First-principles data

When fluorinated monoclinic HfO2(-111) (restructured, F-bearing) after a surface uptake of 0.8 HF nm⁻² (1.31 nm² supercell) is calculated with r2SCAN+rVV10 (remark: a rebuilt layer, which a real surface needn't reach), the ⟨q_Bader⟩, added F, CN_Hf = 2 is -0.76 e and the average F–Hf distance for added F with 2 bonded Hf neighbours is 2.186 angstrom.